According to r2SCAN+rVV10 shifted to the HSE06 gap, the rubidium niobium sulfide RbNbS3 in Cmc21 has a theoretical blueshift of the absorption onset from the bandgap of 0.53 eV, a direct absorption edge (α = 10 μm⁻¹) of 2.27 eV, an absorption coefficient at 589 nm from direct transitions of 6.4 per μm and a theoretical maximum power conversion efficiency of a 0.5 μm thick solar cell from direct absorption of 17.4 %.

According to DFT (r2SCAN), the barium rhodium phosphide Ba3Rh7P2 in R-3m has a number of 5p electrons per barium atom in filled states of 5.9, an occupied Ba 5p band center relative to the Fermi level of -13.21 eV, a number of 4d electrons per rhodium atom in filled states of 8.5, an occupied Rh 4d band center relative to the Fermi level of -2.18 eV, a number of 3p electrons per phosphorus atom in filled states of 3.4 and an occupied P 3p band center relative to the Fermi level of -5.43 eV.

At the r2SCAN+rVV10 level, the barium lanthanum bismuth phosphide Ba2La2Bi2P in I4/mmm shows an intraband plasma frequency of 1.98 eV, a r.m.s. Fermi speed of 2.88 ×10⁵ m/s, a figure of merit ρ_0λ of 40.5 ×10⁻¹⁶ Ω m², a min. plasma freq. of 1.15 eV, a maximum plasma frequency of 2.28 eV and a ρλ product along the best axis of 32.5 ×10⁻¹⁶ Ω m².

According to DFT (r2SCAN), the zirconium cobalt boride Zr2Co12B7 in P-6 has a ΔE_f of -0.3 eV per atom.

At the r2SCAN+U level, the bismuth zinc vanadium oxide Bi2ZnVO6 in P4mm shows an energy separation to the next valence band of the same spin of 0.50 eV.

According to DFT (r2SCAN), CaCuSn intermetallic in P-6m2 has a bare conduction-electron plasma energy E_p of 4.95 eV, a minimum unscreened ħω_p over polarizations of 3.58 eV, a lowest-energy plasmon of 2.03 eV, a width of the transparent window on the high-energy side of the plasmon of 0.03 eV, a solar energy absorption of an opaque layer of 43 % and a daylight transmission at 10 nm thickness of 21 %.

At the r2SCAN with spin–orbit coupling level, the silver magnesium indium selenide AgMgInSe3 in Cm shows a valence-band spin-splitting energy of 0.00 meV, a conduction-band spin splitting of 0.00 meV and a linear spin-splitting coefficient of the conduction band of 0.14 eV Å.

At the DFT (r2SCAN) level, the calcium copper silicide Ca3Cu3Si in C2/m shows a mean Bader charge on calcium atoms of 1.33 e, a mean Bader charge on copper atoms of -1.04 e and a mean Bader charge on silicon atoms of -0.87 e.

According to DFT (r2SCAN), the calcium niobium nitride Ca2NbN3 in C2/c has an elastic tensor component C46 of -27.8 GPa.

At the DFT (r2SCAN) level, TiFeAl2 in F-43m shows an average QTAIM atomic volume of Ti of 10.8 Å³, an average QTAIM atomic volume of Fe of 18.6 Å³ and an average QTAIM atomic volume of Al of 12.8 Å³.

At the r2SCAN+rVV10 level, the barium gold tin telluride BaAuSnTe3 in P21/m shows a barium electric field gradient (V_zz) of -4.01 ×10²¹ V/m², a quadrupole asymmetry parameter for barium of 0.09, an abs(C_Q) for Ba of 22.9 MHz, a highest-frequency Ba NQR line of 11.5 MHz, a tin electric field gradient (V_zz) of -3.60 ×10²¹ V/m² and a quadrupole asymmetry parameter for tin of 0.54.

According to r2SCAN+rVV10 shifted to the HSE06 gap, Tl3BrCl2 in Immm has a n (E ∥ a, λ = 589 nm) of 2.24, a refractive index at 589 nm for light polarized along b of 2.25 and a n (E ∥ c, λ = 589 nm) of 2.24.

At the r2SCAN+U+rVV10 level, Rb2WCl6 in C2/m shows a largest sphere-integrated spin magnetic moment of 1.26 Bohr magnetons.

According to DFT (r2SCAN), Sc2PdZn intermetallic in P4/mmm has a ΔE_f of -0.7 eV per atom.

According to r2SCAN+U, MnCr2SbO8 in Cmmm has a modulus of rigidity of 118 GPa, a Young's modulus of 303 GPa, a Poisson ratio (ν) of 0.28, a density of 5.62 g/cm³, a K of 228 GPa and an elastic anisotropy index Aᵁ of 1.8.

According to DFT (r2SCAN), Sr2AgZnF8 in P-1 has a saturation magnetization of 0.065 T.